Calculated properties

Compound	Space group	Functional	Enthalpy of formation [eV atom⁻¹]
BaCu2F8	C2	DFT-r2SCAN	-2.33